Relaxed structures from a DFT study of Mg on Ga's site next to Se on As's site in GaAs (F-43m)

They can include metastable forms and reference structures, such as a clean host or a free molecule. Learned potentials proposed many of the starting structures, and made any amorphous part.

A periodic cell (As127Ga127MgSe), relaxed in HSE06:
256
Lattice="-11.3671 11.3671 11.3671 11.3671 -11.3671 11.3671 11.3671 11.3671 -11.3671" pbc="T T T"
Ga 11.394 8.523 -8.522
Ga 8.522 11.394 -8.522
As 7.108 7.108 -7.108
As 12.789 7.09 -7.09
As 9.949 9.949 -7.116
As 7.09 12.789 -7.09
Ga 5.689 5.689 -5.689
Ga 11.37 5.676 -5.676
Ga 8.532 8.532 -5.692
Ga 14.211 8.519 -5.68
Ga 5.676 11.37 -5.676
Ga 11.364 11.364 -5.689
Ga 8.519 14.211 -5.68
As 7.111 4.267 -4.267
As 12.789 4.257 -4.257
As 18.471 4.259 -4.259
As 4.267 7.111 -4.267
As 9.947 7.106 -4.266
As 7.106 9.947 -4.266
As 4.257 12.788 -4.257
As 4.259 18.471 -4.259
Ga 5.704 2.843 -2.843
Ga 11.37 2.838 -2.838
Ga 17.053 2.834 -2.834
Ga 2.843 5.704 -2.843
Ga 8.531 5.687 -2.843
Ga 14.209 5.68 -2.839
Ga 5.687 8.531 -2.843
Ga 11.368 8.525 -2.844
Ga 2.838 11.37 -2.838
Ga 8.525 11.368 -2.844
Ga 5.68 14.209 -2.839
Ga 2.834 17.053 -2.834
Se 1.515 1.515 -1.515
As 7.112 1.421 -1.421
As 12.791 1.419 -1.418
As 18.476 1.418 -1.418
As 4.288 4.288 -1.436
As 9.949 4.264 -1.421
As 15.63 4.261 -1.42
As 1.42 7.112 -1.421
As 7.112 7.112 -1.423
As 12.788 7.104 -1.422
As 4.264 9.948 -1.421
As 9.948 9.947 -1.423
As 1.419 12.79 -1.418
As 7.104 12.788 -1.422
As 4.261 15.629 -1.42
As 1.418 18.476 -1.418
Mg 0.015 0.015 -0.015
Ga 5.691 0.002 -0.002
Ga 11.369 0 0
Ga 17.056 -0.003 0.003
Ga 8.531 2.845 0.001
Ga 14.211 2.841 0.003
Ga 19.866 2.842 0.041
Ga 0.002 5.691 -0.003
Ga 5.701 5.701 0.006
Ga 11.369 5.684 0.001
Ga 17.036 5.694 0.002
Ga 2.844 8.531 0.001
Ga 8.531 8.531 0.001
Ga 0 11.369 0
Ga 5.684 11.369 0.001
Ga 2.841 14.211 0.003
Ga 5.694 17.036 0.002
Ga -0.003 17.056 0.003
Ga 2.842 19.866 0.041
Ga 2.92 2.92 0.052
As 7.102 -1.423 1.423
As 12.79 -1.42 1.42
As 18.484 -1.418 1.418
As 4.258 1.399 1.431
As 9.946 1.418 1.419
As 15.632 1.42 1.422
As 1.399 4.258 1.431
As 7.105 4.261 1.421
As 12.789 4.263 1.422
As 18.446 4.285 1.426
As -1.423 7.102 1.423
As 4.261 7.105 1.421
As 9.947 7.104 1.422
As 1.418 9.946 1.419
As 7.104 9.947 1.422
As -1.42 12.79 1.42
As 4.263 12.789 1.422
As 1.42 15.632 1.422
As 4.285 18.446 1.426
As -1.418 18.484 1.418
As 1.47 -1.457 1.457
As -1.457 1.47 1.457
Ga 5.683 -2.847 2.847
Ga 11.366 -2.836 2.836
Ga 17.059 -2.835 2.835
Ga 8.524 0 2.841
Ga 14.211 0.001 2.842
Ga 5.681 2.842 2.842
Ga 11.369 2.837 2.838
Ga 17.047 2.844 2.848
Ga -2.847 5.683 2.847
Ga 2.842 5.681 2.842
Ga 8.526 5.683 2.842
Ga 14.207 5.686 2.844
Ga 0 8.524 2.841
Ga 5.683 8.526 2.842
Ga 11.367 8.526 2.843
Ga -2.836 11.366 2.836
Ga 2.837 11.369 2.838
Ga 8.526 11.367 2.843
Ga 0.001 14.211 2.842
Ga 5.686 14.208 2.844
Ga 2.844 17.047 2.848
Ga -2.835 17.059 2.835
Ga 2.842 -0.041 2.868
Ga -0.041 2.842 2.868
As 7.108 -4.266 4.266
As 12.79 -4.255 4.255
As 4.285 -1.426 4.288
As 9.946 -1.42 4.263
As 15.633 -1.42 4.261
As 1.418 1.418 4.258
As 7.102 1.418 4.262
As 12.789 1.421 4.263
As -1.426 4.285 4.288
As 4.259 4.258 4.263
As 9.945 4.253 4.254
As 15.625 4.265 4.267
As -4.266 7.108 4.266
As 1.418 7.102 4.262
As 7.101 7.101 4.259
As 12.785 7.105 4.265
As -1.42 9.946 4.263
As 4.253 9.945 4.254
As 9.944 9.944 4.265
As -4.255 12.79 4.255
As 1.421 12.789 4.263
As 7.105 12.785 4.265
As -1.42 15.633 4.261
As 4.265 15.625 4.267
Ga 5.685 -5.686 5.686
Ga 11.362 -5.666 5.666
Ga 8.525 -2.841 5.684
Ga 14.21 -2.836 5.68
Ga 5.694 -0.002 5.698
Ga 11.366 0.002 5.683
Ga 2.834 2.834 5.681
Ga 8.523 2.84 5.681
Ga 14.206 2.842 5.687
Ga -5.686 5.685 5.686
Ga -0.002 5.694 5.698
Ga 5.681 5.681 5.682
Ga 11.365 5.669 5.673
Ga -2.841 8.525 5.685
Ga 2.84 8.523 5.681
Ga 8.52 8.52 5.684
Ga -5.666 11.362 5.666
Ga 0.002 11.366 5.683
Ga 5.669 11.365 5.673
Ga -2.836 14.21 5.68
Ga 2.842 14.206 5.687
As 12.803 -7.079 7.079
As 4.265 -4.267 7.109
As 9.946 -4.262 7.106
As 1.42 -1.422 7.103
As 7.113 -1.422 7.114
As 12.788 -1.418 7.103
As -1.422 1.42 7.103
As 4.261 1.42 7.105
As 9.945 1.422 7.104
As -4.267 4.265 7.109
As 1.42 4.261 7.105
As 7.1 4.258 7.102
As 12.787 4.262 7.106
As -1.422 7.113 7.114
As 4.258 7.1 7.102
As 9.941 7.079 7.082
As -4.262 9.946 7.106
As 1.422 9.945 7.104
As 7.079 9.941 7.082
As 12.766 9.936 7.109
As -7.079 12.803 7.079
As -1.419 12.788 7.104
As 4.262 12.787 7.106
As 9.936 12.766 7.109
Ga 11.315 -8.447 8.447
Ga -8.447 11.315 8.447
Ga 8.525 -5.686 8.525
Ga 5.686 -2.844 8.527
Ga 11.366 -2.836 8.522
Ga 2.841 -0.003 8.523
Ga 8.53 0.002 8.53
Ga -0.003 2.841 8.523
Ga 5.68 2.839 8.525
Ga 11.364 2.844 8.526
Ga -2.844 5.686 8.527
Ga 2.839 5.68 8.525
Ga 8.519 5.68 8.524
Ga -5.686 8.525 8.525
Ga 0.002 8.529 8.53
Ga 5.68 8.519 8.523
Ga 11.326 8.499 8.525
Ga 8.499 11.326 8.525
Ga -2.836 11.366 8.523
Ga 2.844 11.364 8.526
As 7.105 -4.265 9.949
As 4.263 -1.422 9.946
As 9.948 -1.421 9.949
As 1.419 1.418 9.944
As 7.105 1.422 9.947
As -1.422 4.263 9.946
As 4.257 4.257 9.946
As 9.945 4.265 9.947
As -4.265 7.105 9.949
As 1.422 7.105 9.946
As 7.09 7.09 9.945
As -1.421 9.948 9.949
As 4.265 9.945 9.947
As 9.91 9.91 9.897
As 9.936 -7.109 9.968
As -7.109 9.936 9.968
Ga 8.522 8.523 11.34
Ga 2.837 -2.838 11.366
Ga 8.526 -2.843 11.367
Ga 0 0 11.365
Ga 5.684 -0.001 11.365
Ga -2.838 2.837 11.365
Ga 2.838 2.838 11.364
Ga 8.525 2.844 11.366
Ga -0.001 5.684 11.365
Ga 5.676 5.676 11.364
Ga -2.843 8.526 11.367
Ga 2.844 8.525 11.366
As 4.253 -4.254 12.789
As 1.418 -1.419 12.788
As 7.104 -1.421 12.788
As -1.419 1.418 12.788
As 4.264 1.421 12.786
As -4.254 4.253 12.789
As 1.421 4.264 12.786
As 7.106 4.266 12.787
As -1.421 7.104 12.788
As 4.266 7.106 12.787
Ga 5.683 -2.842 14.208
Ga 2.845 -0.001 14.204
Ga -0.001 2.845 14.203
Ga 5.687 2.843 14.203
Ga -2.842 5.683 14.208
Ga 2.843 5.687 14.203
As 4.261 -1.421 15.629
As 1.421 1.421 15.622
As -1.421 4.261 15.629
As 4.267 4.267 15.624
Ga 0.002 0.002 17.043
Ga 2.843 2.843 17.03
Ga 2.842 -2.842 17.053
Ga -2.842 2.842 17.053

A periodic cell (As127Ga127MgSe), relaxed in DD-r2SCAN (8.6% exact exchange):
256
Lattice="-11.3151 11.3151 11.3151 11.3151 -11.3151 11.3151 11.3151 11.3151 -11.3151" pbc="T T T"
Ga 11.342 8.483 -8.483
Ga 8.482 11.343 -8.482
As 7.074 7.075 -7.075
As 12.729 7.057 -7.057
As 9.902 9.903 -7.084
As 7.056 12.731 -7.057
Ga 5.661 5.663 -5.662
Ga 16.973 5.655 -5.655
Ga 8.492 8.493 -5.666
Ga 14.145 8.48 -5.653
Ga 11.311 11.312 -5.662
Ga 8.479 14.146 -5.653
Ga 5.654 16.974 -5.655
Ga 11.317 5.65 -5.649
Ga 5.648 11.318 -5.649
As 7.077 4.248 -4.247
As 12.729 4.237 -4.236
As 18.386 4.239 -4.239
As 4.247 7.078 -4.247
As 9.9 7.074 -4.246
As 15.56 7.068 -4.238
As 7.073 9.902 -4.246
As 12.728 9.899 -4.245
As 4.236 12.73 -4.236
As 9.898 12.729 -4.245
As 7.067 15.561 -4.238
As 4.238 18.387 -4.239
Ga 5.677 2.83 -2.83
Ga 11.317 2.825 -2.824
Ga 16.974 2.821 -2.821
Ga 2.829 5.678 -2.83
Ga 8.491 5.661 -2.83
Ga 14.143 5.654 -2.826
Ga 5.66 8.493 -2.83
Ga 11.315 8.486 -2.831
Ga 2.823 11.318 -2.824
Ga 8.485 11.316 -2.831
Ga 5.653 14.144 -2.826
Ga 2.82 16.975 -2.821
Se 1.508 1.509 -1.508
As 7.078 1.414 -1.414
As 12.731 1.412 -1.412
As 18.39 1.412 -1.411
As 9.902 4.244 -1.414
As 15.557 4.242 -1.413
As 4.268 4.269 -1.429
As 1.413 7.08 -1.414
As 7.079 7.08 -1.417
As 12.728 7.072 -1.415
As 4.243 9.903 -1.414
As 9.901 9.902 -1.416
As 1.411 12.732 -1.412
As 7.071 12.729 -1.415
As 4.241 15.558 -1.413
As 1.411 18.391 -1.411
Mg 0.014 0.016 -0.015
Ga 5.664 0.003 -0.002
Ga 11.316 0 0
Ga 16.977 -0.003 0.003
Ga 8.491 2.832 0.002
Ga 14.145 2.828 0.003
Ga 19.774 2.83 0.042
Ga 0.001 5.665 -0.002
Ga 5.674 5.675 0.006
Ga 11.316 5.659 0.001
Ga 16.957 5.668 0.003
Ga 2.83 8.492 0.002
Ga 8.491 8.492 0.002
Ga -0.001 11.317 0.001
Ga 5.657 11.318 0.001
Ga 2.827 14.147 0.003
Ga -0.004 16.978 0.003
Ga 5.667 16.958 0.003
Ga 2.829 19.775 0.042
Ga 2.907 2.908 0.053
As 7.069 -1.416 1.417
As 12.731 -1.413 1.413
As 18.398 -1.412 1.412
As 4.238 1.393 1.425
As 9.9 1.411 1.413
As 15.559 1.414 1.416
As 1.392 4.239 1.425
As 7.071 4.242 1.414
As 12.729 4.243 1.415
As 18.36 4.266 1.42
As -1.418 7.07 1.417
As 4.241 7.073 1.414
As 9.9 7.072 1.415
As 1.41 9.901 1.413
As 7.071 9.901 1.415
As 12.725 9.902 1.415
As -1.414 12.732 1.413
As 4.242 12.73 1.416
As 9.901 12.726 1.415
As 1.413 15.56 1.416
As -1.413 18.399 1.412
As 4.265 18.362 1.42
As 1.464 -1.452 1.452
As -1.453 1.465 1.453
Ga 5.656 -2.834 2.835
Ga 11.313 -2.823 2.823
Ga 16.98 -2.822 2.822
Ga 8.484 0 2.829
Ga 14.145 0.001 2.829
Ga 5.654 2.829 2.829
Ga 11.316 2.824 2.825
Ga 16.968 2.831 2.836
Ga -2.835 5.657 2.835
Ga 2.828 5.655 2.829
Ga 8.486 5.657 2.829
Ga 14.141 5.66 2.831
Ga -0.001 8.485 2.829
Ga 5.655 8.487 2.829
Ga 11.314 8.487 2.831
Ga -2.824 11.314 2.824
Ga 2.823 11.317 2.825
Ga 8.486 11.315 2.831
Ga 0 14.146 2.83
Ga 5.659 14.143 2.831
Ga -2.823 16.981 2.822
Ga 2.83 16.969 2.836
Ga 2.829 -0.041 2.856
Ga -0.042 2.83 2.856
As 7.075 -4.246 4.247
As 12.731 -4.235 4.235
As 9.899 -1.414 4.243
As 15.56 -1.414 4.242
As 1.411 1.412 4.239
As 7.068 1.412 4.243
As 12.729 1.414 4.243
As 4.238 4.239 4.244
As 9.899 4.233 4.234
As 15.552 4.246 4.248
As -4.248 7.076 4.247
As 1.411 7.069 4.243
As 7.068 7.069 4.24
As 12.726 7.073 4.246
As -1.415 9.9 4.243
As 4.232 9.9 4.234
As 9.897 9.899 4.246
As -4.236 12.732 4.235
As 1.413 12.73 4.243
As 7.071 12.727 4.246
As -1.415 15.562 4.242
As 4.245 15.553 4.248
As 4.265 -1.419 4.269
As -1.42 4.266 4.269
Ga 11.308 -5.64 5.64
Ga 11.312 5.643 5.647
Ga -5.641 11.31 5.64
Ga 5.642 11.313 5.647
Ga 8.485 -2.828 5.659
Ga 14.144 -2.823 5.654
Ga 5.667 -0.002 5.673
Ga 11.313 0.002 5.657
Ga 2.82 2.821 5.656
Ga 8.483 2.827 5.655
Ga 14.14 2.829 5.661
Ga -0.003 5.669 5.673
Ga 5.654 5.655 5.657
Ga -2.829 8.486 5.659
Ga 2.826 8.484 5.655
Ga 8.48 8.481 5.658
Ga 0.001 11.314 5.657
Ga -2.824 14.145 5.654
Ga 2.828 14.141 5.661
As 12.743 -7.046 7.046
As 9.895 7.047 7.05
As 7.045 9.896 7.05
As -7.047 12.744 7.047
As 9.9 -4.243 7.074
As 7.08 -1.415 7.082
As 12.729 -1.412 7.071
As 4.241 1.413 7.072
As 9.899 1.415 7.072
As 1.412 4.242 7.072
As 7.067 4.238 7.07
As 12.727 4.243 7.074
As -1.417 7.081 7.082
As 4.237 7.068 7.07
As -4.244 9.901 7.074
As 1.414 9.9 7.072
As 12.707 9.891 7.077
As -1.413 12.73 7.071
As 4.242 12.728 7.074
As 9.89 12.708 7.077
Ga 11.261 -8.407 8.407
Ga -8.408 11.263 8.407
Ga 8.485 -5.66 8.487
Ga 5.659 -2.831 8.488
Ga 11.313 -2.823 8.484
Ga 2.826 -0.003 8.484
Ga 8.489 0.002 8.492
Ga -0.004 2.828 8.484
Ga 5.653 2.826 8.486
Ga 11.311 2.831 8.488
Ga -2.832 5.66 8.488
Ga 2.825 5.654 8.486
Ga 8.479 5.654 8.485
Ga -5.661 8.486 8.487
Ga 0 8.491 8.492
Ga 5.653 8.48 8.485
Ga 11.273 8.46 8.486
Ga -2.824 11.314 8.484
Ga 2.83 11.312 8.488
Ga 8.459 11.274 8.486
As 9.89 -7.076 9.923
As 7.071 -4.246 9.904
As 4.242 -1.415 9.9
As 9.901 -1.414 9.904
As 1.411 1.412 9.898
As 7.071 1.415 9.901
As -1.416 4.243 9.9
As 4.236 4.237 9.9
As 9.898 4.245 9.901
As -4.247 7.073 9.904
As 1.414 7.072 9.901
As 7.056 7.057 9.9
As -7.078 9.891 9.923
As -1.415 9.902 9.904
As 4.244 9.9 9.901
As 9.862 9.863 9.85
Ga 2.823 -2.825 11.314
Ga 8.486 -2.83 11.316
Ga -0.001 0 11.313
Ga 5.657 -0.001 11.313
Ga -2.826 2.824 11.314
Ga 2.823 2.824 11.312
Ga 8.485 2.831 11.314
Ga 5.648 5.65 11.312
Ga -0.002 5.658 11.313
Ga -2.831 8.487 11.316
Ga 2.83 8.486 11.314
Ga 8.482 8.483 11.288
As 4.232 -4.234 12.731
As 7.071 -1.415 12.729
As 4.243 1.414 12.727
As -4.235 4.234 12.731
As 1.413 4.244 12.727
As 7.073 4.246 12.729
As -1.416 7.072 12.729
As 4.245 7.074 12.729
Ga 5.655 -2.829 14.143
Ga 2.83 -0.001 14.139
Ga -0.003 2.832 14.139
Ga 5.66 2.83 14.138
Ga -2.83 5.657 14.144
Ga 2.829 5.661 14.138
As 4.241 -1.414 15.558
As 1.413 1.414 15.551
As -1.415 4.242 15.558
As 4.247 4.248 15.552
Ga 2.828 -2.829 16.975
Ga 0.001 0.002 16.965
Ga -2.83 2.829 16.975
Ga 2.829 2.83 16.953

A periodic cell (As127Ga127MgSe), relaxed in r2SCAN:
256
Lattice="-11.3357 11.3357 11.3357 11.3357 -11.3357 11.3357 11.3357 11.3357 -11.3357" pbc="T T T"
Ga 11.363 8.499 -8.498
Ga 8.498 11.364 -8.498
As 7.087 7.088 -7.088
As 12.752 7.07 -7.07
As 9.92 9.921 -7.097
As 7.069 12.754 -7.07
Ga 5.672 5.673 -5.673
Ga 11.338 5.66 -5.66
Ga 17.003 5.665 -5.665
Ga 8.508 8.509 -5.676
Ga 14.17 8.495 -5.664
Ga 5.659 11.339 -5.659
Ga 11.332 11.333 -5.673
Ga 8.494 14.171 -5.664
Ga 5.664 17.005 -5.665
As 7.09 4.256 -4.255
As 4.254 7.091 -4.255
As 9.918 7.087 -4.254
As 7.086 9.92 -4.254
As 12.751 9.917 -4.253
As 9.916 12.752 -4.253
As 12.752 4.245 -4.244
As 18.419 4.247 -4.246
As 15.588 7.081 -4.245
As 4.243 12.753 -4.244
As 7.08 15.589 -4.245
As 4.246 18.42 -4.247
Ga 5.687 2.835 -2.835
Ga 11.338 2.83 -2.829
Ga 17.005 2.826 -2.826
Ga 2.834 5.688 -2.835
Ga 8.507 5.672 -2.835
Ga 14.169 5.664 -2.831
Ga 5.671 8.508 -2.835
Ga 11.335 8.501 -2.836
Ga 2.828 11.339 -2.829
Ga 8.5 11.337 -2.836
Ga 5.663 14.17 -2.831
Ga 2.825 17.006 -2.826
Se 1.51 1.512 -1.511
As 7.092 1.417 -1.416
As 12.754 1.414 -1.414
As 18.424 1.414 -1.414
As 15.585 4.249 -1.415
As 4.276 4.277 -1.432
As 9.92 4.252 -1.417
As 1.416 7.093 -1.416
As 7.092 7.093 -1.419
As 12.751 7.085 -1.417
As 4.251 9.921 -1.417
As 9.919 9.92 -1.419
As 1.413 12.755 -1.414
As 7.084 12.752 -1.417
As 4.248 15.587 -1.415
As 1.413 18.425 -1.414
Mg 0.016 0.017 -0.016
Ga 5.675 0.003 -0.002
Ga 11.337 0 0.001
Ga 17.008 -0.003 0.003
Ga 8.506 2.837 0.002
Ga 14.171 2.833 0.003
Ga 19.81 2.835 0.042
Ga 0.001 5.676 -0.002
Ga 5.685 5.686 0.006
Ga 11.337 5.669 0.001
Ga 16.988 5.679 0.003
Ga 2.836 8.507 0.002
Ga 8.506 8.507 0.002
Ga -0.001 11.338 0.001
Ga 5.668 11.338 0.001
Ga 2.832 14.172 0.003
Ga -0.004 17.009 0.003
Ga 5.678 16.989 0.003
Ga 2.834 19.811 0.042
Ga 2.913 2.914 0.054
As 7.081 -1.419 1.42
As 12.754 -1.416 1.416
As 18.432 -1.414 1.415
As 4.245 1.395 1.428
As 9.918 1.414 1.416
As 15.588 1.416 1.419
As 1.394 4.246 1.428
As 7.084 4.249 1.417
As 12.752 4.251 1.418
As 18.394 4.274 1.422
As -1.42 7.082 1.42
As 4.248 7.085 1.417
As 9.918 7.085 1.418
As 1.413 9.919 1.416
As 7.084 9.919 1.418
As 12.748 9.92 1.417
As 9.919 12.749 1.417
As -1.417 12.755 1.416
As 4.25 12.753 1.418
As 1.415 15.589 1.419
As -1.415 18.433 1.415
As 4.273 18.395 1.422
As 1.466 -1.453 1.454
As -1.455 1.467 1.454
Ga 5.667 -2.839 2.84
Ga 11.333 -2.828 2.829
Ga 17.011 -2.827 2.827
Ga 8.499 0 2.834
Ga 14.171 0.001 2.835
Ga 5.664 2.834 2.835
Ga 11.336 2.829 2.83
Ga 16.999 2.836 2.841
Ga -2.841 5.668 2.84
Ga 2.833 5.666 2.835
Ga 8.501 5.667 2.834
Ga 14.167 5.67 2.837
Ga -0.001 8.5 2.834
Ga 5.666 8.502 2.834
Ga 11.334 8.502 2.836
Ga -2.829 11.334 2.829
Ga 2.828 11.337 2.83
Ga 8.501 11.335 2.836
Ga 0 14.172 2.835
Ga 5.669 14.168 2.837
Ga -2.828 17.013 2.827
Ga 2.835 17 2.841
Ga 2.834 -0.042 2.861
Ga -0.043 2.835 2.861
As 12.754 -4.242 4.243
As 15.589 -1.416 4.249
As 1.413 1.414 4.247
As 9.917 4.241 4.242
As 7.08 7.082 4.247
As 4.24 9.918 4.242
As -4.244 12.755 4.243
As -1.417 15.59 4.249
As 7.088 -4.254 4.255
As 4.273 -1.422 4.277
As 9.917 -1.416 4.251
As 7.081 1.414 4.25
As 12.752 1.417 4.251
As 4.246 4.247 4.252
As -1.423 4.274 4.277
As 15.58 4.253 4.255
As -4.255 7.089 4.254
As 1.413 7.082 4.251
As 12.749 7.085 4.254
As -1.418 9.918 4.251
As 9.915 9.917 4.254
As 1.416 12.754 4.251
As 7.084 12.75 4.254
As 4.252 15.582 4.255
Ga 11.329 -5.65 5.65
Ga 8.501 -2.833 5.669
Ga 14.17 -2.828 5.664
Ga 5.678 -0.002 5.683
Ga 11.334 0.002 5.667
Ga 2.825 2.826 5.666
Ga 8.498 2.833 5.666
Ga 14.166 2.835 5.672
Ga -0.003 5.679 5.683
Ga 5.664 5.665 5.667
Ga 11.332 5.653 5.657
Ga -2.834 8.502 5.669
Ga 2.832 8.5 5.666
Ga 8.495 8.496 5.668
Ga -5.651 11.33 5.65
Ga 0.001 11.335 5.667
Ga 5.652 11.333 5.657
Ga -2.829 14.171 5.664
Ga 2.833 14.167 5.672
As 12.767 -7.058 7.059
As 9.918 -4.25 7.087
As 7.093 -1.418 7.095
As 12.752 -1.414 7.084
As 4.248 1.416 7.085
As 9.917 1.418 7.085
As 1.414 4.249 7.085
As 7.08 4.246 7.083
As 12.75 4.251 7.087
As -1.419 7.094 7.095
As 4.245 7.081 7.083
As 9.913 7.059 7.062
As -4.251 9.919 7.087
As 1.417 9.918 7.085
As 7.058 9.914 7.063
As 12.729 9.908 7.09
As 9.907 12.731 7.09
As -7.06 12.768 7.059
As -1.416 12.753 7.084
As 4.25 12.751 7.087
Ga 11.281 -8.422 8.422
Ga -8.423 11.283 8.422
Ga 8.5 -5.67 8.502
Ga 5.669 -2.836 8.503
Ga 11.333 -2.828 8.499
Ga 2.832 -0.003 8.5
Ga 8.505 0.002 8.507
Ga -0.004 2.833 8.5
Ga 5.663 2.831 8.501
Ga 11.332 2.837 8.503
Ga -2.837 5.67 8.503
Ga 2.83 5.664 8.501
Ga 8.494 5.664 8.5
Ga -5.671 8.502 8.502
Ga 0 8.506 8.507
Ga 5.663 8.495 8.5
Ga 11.293 8.476 8.502
Ga -2.83 11.334 8.499
Ga 2.835 11.333 8.503
Ga 8.474 11.294 8.501
As 9.907 -7.089 9.941
As 7.084 -4.253 9.922
As 4.25 -1.418 9.918
As 9.919 -1.417 9.922
As 1.413 1.414 9.916
As 7.084 1.418 9.919
As 4.243 4.245 9.919
As -1.419 4.251 9.918
As 9.916 4.253 9.92
As -4.255 7.086 9.922
As 1.417 7.085 9.919
As 7.069 7.07 9.918
As -7.09 9.908 9.941
As -1.418 9.92 9.922
As 4.252 9.917 9.92
As 9.881 9.882 9.869
Ga 2.828 -2.83 11.334
Ga 8.501 -2.835 11.336
Ga -0.001 0 11.334
Ga 5.668 -0.001 11.334
Ga -2.831 2.829 11.334
Ga 2.828 2.83 11.333
Ga 8.5 2.836 11.335
Ga -0.002 5.669 11.334
Ga 5.659 5.66 11.333
Ga -2.836 8.502 11.336
Ga 2.835 8.501 11.335
Ga 8.498 8.499 11.308
As 4.24 -4.242 12.754
As 7.084 -1.418 12.752
As 4.251 1.417 12.751
As -4.243 4.241 12.754
As 1.416 4.252 12.751
As 7.086 4.254 12.752
As -1.419 7.085 12.752
As 4.253 7.087 12.752
Ga 5.666 -2.834 14.169
Ga 2.836 -0.001 14.165
Ga -0.003 2.837 14.165
Ga 5.671 2.835 14.164
Ga -2.835 5.667 14.169
Ga 2.834 5.672 14.164
As 4.248 -1.417 15.586
As 1.416 1.417 15.579
As -1.418 4.249 15.586
As 4.254 4.255 15.581
Ga 2.833 -2.834 17.006
Ga 0.001 0.003 16.996
Ga -2.835 2.834 17.006
Ga 2.834 2.835 16.983
